compound  symmetry  case  functional  remark  result  lab value
NiSnSb2  R3m  (11-20) surface, 4.2 Å film  DFT (PBE)  -  work function 4.43 eV  -
Pb5S2Se2Te  #166  (11-20) facet, 8.6-Å-thick slab  MACE-MPA-0 (machine-learned potential)  -  E_surf 0.20 J/m²  -
TaHfSe3Te  #6  S_Se center (site 4 of 6), 1 out of 12  r²SCAN+D3(BJ)  -  lattice parameter a 6.329 angstrom; unit-cell parameter b 3.640 angstrom; lattice parameter c 12.75 angstrom; mean dopant–neighbour distance over the 3 closest atoms 2.494 angstrom; change in cell volume per atom -0.584 %  -
AlIn2As2Sb  #156  (11-20) facet, 8.6-Å-thick slab  DFT (r2SCAN)  -  calculated min. direct gap 1.359 eV  -
YNbSe4  P2/m  sheet, 1 layer  PBE+D3(BJ)  -  work function 5.68 eV  -
ordered In0.5Al0.5N  #156  neutral V_In center (site 3 of 3), 36-atom host supercell  DFT (PBE)  doubtful  maximum atom-resolved spin moment 0.495 μ_B  -
Na9Sb2P  C2/m  Te substituting for Sb, 1 in 4  DFT (PBE)  doubtful: it includes the strain energy of another functional's geometry  substitutional energy -0.38 eV  -
WSe2  -  Mo substituting for W in a sheet, 1 in 12  hybrid DFT (HSE06)  -  electron affinity (EA) 3.35 eV  -
ScCl3  #148  S_Cl center, +1.5% biaxial strain in the (0001) plane, 1/24 doping  r²SCANh  -  calculated highest occupied to lowest unoccupied eigenvalue gap 2.207 eV; net spin magnetic moment per cell 1 μ_B; maximum atom-resolved spin moment 0.623 μ_B  -
ordered InSe0.5S0.5  -  Sb_S center in a sheet, 25% Sb substitution  RPBE  -  electron affinity (EA) 5.50 eV  -
fluorite-type SrF2  -  (311) facet, 8.8-Å-thick slab  DFT (LDA)  doubtful: it includes the strain energy of another functional's geometry  E_surf 1.01 J/m²  SrF2 (fluorite, Fm-3m): surface energy = 0.42 J/m² (controlled cleavage)
AlGa2As2Sb  #156  neutral Al_i center, relative to the pure elements, supercell of 24 atoms  PET-MAD-S 1.6 (machine-learned potential)  -  formation energy E_f 2.18 eV  -
CuCo2  #164  -  DFT (PBEsol)  -  formation energy per atom 0.07 eV per atom  -
Zr2Hf2CN3  #164  neutral N_C center, relative to the pure elements, supercell of 32 atoms  DFT (PBE)  doubtful: it includes the strain energy of another functional's geometry  formation energy E_f -2.00 eV  -
SnSiO4  Cmmm  (010) surface, 13.0 Å film  DFT (PBEsol)  -  ionization potential (IP) 7.33 eV  -
BiGa  #129  (001) facet, 9.4-Å-thick slab  DFT (LDA)  -  calculated band gap 0.00 eV  -